Computed values

With r2SCAN+rVV10, we obtain for trigonal Cd₂Pd(BF₄)₂F₆ (P3̄, no. 147) a formation energy of -2.50 eV per atom.